r2SCAN run on MgCd4O5 (P3m1) finished: density = 5.97 g/cm^3, decomposition energy (negative if stable) = 118 meV atom⁻¹, atomization energy per atom = 3.49 eV/atom
r2SCAN+rVV10 run on MgZn4Te5 (P3m1) finished: density = 5.27 g/cm^3, decomposition energy (negative if stable) = 17 meV atom⁻¹, atomization energy per atom = 2.72 eV/atom
PBEsol run on L12 NbRu3 (Pm-3m) finished: density = 11.51 g/cm^3, decomposition energy (negative if stable) = 39 meV atom⁻¹, electronic DOS g(E_F) = 1.07 per eV per atom
r2SCAN run on BiSc3Te2 (Immm) finished: density = 6.36 g/cm^3, decomposition energy (negative if stable) = 53 meV atom⁻¹, atomization energy per atom = 4.28 eV/atom, electronic DOS g(E_F) = 0.64 per eV per atom
r2SCAN run on Y₃TlO₆ (R-3) finished: density = 6.29 g/cm^3, decomposition energy (negative if stable) = 30 meV atom⁻¹, atomization energy per atom = 6.22 eV/atom
r2SCAN+rVV10 run on Sr₂PCl (R-3m) finished: density = 3.40 g/cm^3, decomposition energy (negative if stable) = 12 meV atom⁻¹, atomization energy per atom = 4.16 eV/atom
r2SCAN run on MnCaSe₂ (R-3m) finished: density = 4.56 g/cm^3, decomposition energy (negative if stable) = 59 meV atom⁻¹, atomization energy per atom = 4.17 eV/atom
r2SCAN run on Rb2VF4 (I4/mmm) finished: density = 4.14 g/cm^3, atomization energy per atom = 4.43 eV/atom